Calculated properties

- Bi3 In1 Pd12 [P4/mmm]: r²SCAN g(E_F) 0.48 per eV per atom
- Al3 Au1 Y1 [Pnma]: r²SCAN maximum ρλ over the transport axes 44.9 ×10⁻¹⁶ Ω m²
- Ti2I3Cl3 [Pm]: HSE max. abs. magnetic moment per Ti atom (within atomic spheres) 0.76 μB
- Al2 Mg1 Rh3 [P4/mmm]: r²SCAN elastic stiffness constant C11 328 GPa, elastic stiffness constant C12 112 GPa, elastic stiffness constant C13 106 GPa, elastic stiffness constant C33 290 GPa, elastic stiffness constant C44 108 GPa, elastic stiffness constant C66 107 GPa
- K3 Rb1 Te6 U2 [C2/m]: HSE calculated energy gap 1.91 eV
- Eu1 S2 Tl1 [R-3m]: r2SCAN+rVV10 imaginary part of the interband dielectric function at 0.5 eV 36, imaginary part of the interband dielectric function at 0.75 eV 18, imaginary part of the interband dielectric function at 1 eV 8.2, imaginary part of the interband dielectric function at 1.25 eV 3.3, imaginary part of the interband dielectric function at 1.5 eV 3.5, imaginary part of the interband dielectric function at 2 eV 1.3
- MnNi3Ga2 [P4/mmm]: r²SCAN per-atom electron population of the occupied Ga(4p) states 2.5, occupied Ga 4p band center relative to the Fermi level -4.61 eV
- Cd4Be3Si3O12Te [P-43n]: r²SCAN volume 13.8 A^3/atom
- Heusler LuAu2In: r²SCAN g(E_F) 0.39 per eV per atom
- Al2 Au1 Hf2 Ni3 [P3m1]: r²SCAN unscreened Drude plasma energy 3.50 eV, smallest eigenvalue of the unscreened plasma frequency tensor 1.53 eV, lowest plasmon energy 15.90 eV, solar energy absorption of an opaque layer 50 %, daylight transmission at 10 nm thickness 30 %, spectral extent of optical hyperbolicity 0.11 eV
- K1 O7 V3 [C2/m]: HSE calculated energy gap 2.24 eV
- Ni4 P4 U3 [Immm]: r²SCAN size of the spin moment per uranium atom with spin-orbit interaction included 1.99 μB